Calculated properties

WC predicts that tetragonal yttrium iridium antimonide (Y5Ir2Sb) (space group I4/mcm, #140) (remark: doubtful: it includes the strain energy of another functional's geometry) has a formation energy of -0.83 eV/atom. GGA-PBEsol gives monoclinic ordered Ti2Ru3BiSb0.5As0.5 (space group Cm, #8) a formation energy of -0.35 eV/atom. PET-MAD-S 1.6 (machine-learned potential) predicts that monoclinic potassium lithium hafnium selenide (K2Li2HfSe4) (space group C2/m, #12) has a formation energy of -1.53 eV/atom. r2SCAN+rVV10 gives La2Cu3Si (space group P63/mmc) a formation energy of -0.34 eV/atom.